According to hybrid DFT (HSE06), Mg4Au2Ag3 [P-3m1, no. 164] has a D(E) averaged from about 0.4 eV below to about 0.4 eV above EF of 0.236 states/eV per atom.
According to DFT (LDA), Zr4CuGa [P4/mcc] (remark: doubtful: the average over energy may be far from the value at the Fermi level itself, and can even change the other way) has a D(E) averaged from about 0.4 eV below to about 0.4 eV above EF of 1.244 states/eV per atom.
At the DFT (r2SCAN) level, a neutral titanium monovacancy (site 1 of 2) in Ti2IrO5 [C2/m, no. 12] (48-atom cell) shows a D(E) averaged from about 0.4 eV below to about 0.4 eV above EF of 0.259 states/eV per atom, a total magnetization of the cell of 0.000 μ_B and a largest local magnetic moment (spin contribution) of 0.406 μ_B.
At the DFT (r2SCAN) level, Pd2Cu3 [C2/m, no. 12] shows a D(E) averaged from about 0.4 eV below to about 0.4 eV above EF of 0.366 states/eV per atom.
At the DFT-PBEsol level, a substitutional lanthanum impurity at the barium site (site 2 of 4) in Ba7Al13 [P-3m1, no. 164] (1 in 14) shows a D(E) averaged from about 0.4 eV below to about 0.4 eV above EF of 0.491 states/eV per atom.
At the DFT-PBEsol level, a substitutional cadmium impurity at the tantalum site in L12 TaIr3 [Pm-3m, no. 221] (1 in 8) shows a D(E) averaged from about 0.4 eV below to about 0.4 eV above EF of 0.534 states/eV per atom.
According to DFT-PBEsol, a neutral nitrogen interstitial defect in SrMg11Ni [P-1, no. 2] (26-atom cell) has a D(E) averaged from about 0.4 eV below to about 0.4 eV above EF of 0.499 states/eV per atom.
At the r²SCAN+rVV10+SOC level, K2Sc2Bi2Se [I4/mmm, no. 139] shows a D(E) averaged from about 0.4 eV below to about 0.4 eV above EF of 0.227 states/eV per atom.
According to HSE06+D3(BJ), Hf2NbS3Te3 [P3m1, no. 156] has a D(E) averaged from about 0.4 eV below to about 0.4 eV above EF of 0.342 states/eV per atom.
At the DFT (r2SCAN) level, Hf2Ta2SSe7 [P3m1, no. 156] shows a D(E) averaged from about 0.4 eV below to about 0.4 eV above EF of 0.343 states/eV per atom.
According to DFT-PBEsol, a neutral hafnium monovacancy (site 1 of 2) in Hf4CuGaC2 [P-6m2, no. 187] (32-atom cell) has a D(E) averaged from about 0.4 eV below to about 0.4 eV above EF of 0.583 states/eV per atom.
According to HSE12s, a neutral carbon monovacancy (site 2 of 5) in NbW3MoC5 [P3m1, no. 156] (40-atom cell) has a D(E) averaged from about 0.4 eV below to about 0.4 eV above EF of 0.209 states/eV per atom.
At the HSE12s level, a substitutional silver impurity at the indium site (5-fold site) in SrMgIn3 [I-4m2, no. 119] (1 in 15) shows a D(E) averaged from about 0.4 eV below to about 0.4 eV above EF of 0.275 states/eV per atom.
At the DFT (r2SCAN) level, Ba2Mg4GaSn3 [C222, no. 21] shows a D(E) averaged from about 0.4 eV below to about 0.4 eV above EF of 0.336 states/eV per atom.
At the DFT-PBEsol level, a substitutional silver impurity at the gold site in Au2Sn3 [R-3c, no. 167] (1 in 12) shows a D(E) averaged from about 0.4 eV below to about 0.4 eV above EF of 0.442 states/eV per atom.
According to DFT-PBEsol, a neutral sulfur antisite on the tellurium site (site 1 of 2) in Y8As3Te4S [R-3m, no. 166] (32-atom cell) has a D(E) averaged from about 0.4 eV below to about 0.4 eV above EF of 0.375 states/eV per atom.